First-principles data

monoclinic HfO2 in P21/c, C on O's site next to La on Hf's site, on the O site with 4 Hf neighbours at a mean 2.20 Å, net spin 1 μB at charge 0 and 0 μB at charge -1 by DD-r2SCAN (remark: the host also self-traps holes; such values missed their lab check) -> photoluminescence linewidth at 0 K for recombination of a valence-band hole with the defect in charge state -1 0.53 eV
quartz (SiO2) in P3221, no. 154, V_{O}–V_{O} center, total spin moment of 1 μB in the +1 charge state and 0 μB in the 0 charge state, with a metastable structure in the +1 charge state by DD-r2SCAN (remark: one charge is never the lowest (negative U); such values missed their lab check) -> PL FWHM (0 K, electron capture, initial charge +1) 0.87 eV, photoluminescence linewidth at 0 K for recombination of a valence-band hole with the defect in charge state 0 0.75 eV